Calculated properties

formula  space group  method  result
FeRuP  P4/nmm  r2SCAN  nearest neighbours (Ru–P) 2.26 Å; nearest neighbours (Fe–P) 2.40 Å
CsRbThCl6  P-31c  r2SCAN+rVV10  formation energy -2.5 eV per atom